orthorhombic MoNiB$_2$ [No. 62] / r2SCAN meta-GGA / volume: 9 Å³/atom
hexagonal Sc$_2$Cu$_{17}$ [No. 194] / r2SCAN meta-GGA / magnetic moment: 0.0 μB/atom
pyrochlore Ca$_2$Nb$_2$O$_7$ / HSE06 with spin-orbit coupling where it matters, averaged at 300 K, over all directions / mean hole mass in HSE06: 2.83 mₑ
orthorhombic KGd$_2$AgS$_4$ [No. 63] / r2SCAN meta-GGA / bulk modulus: 51 GPa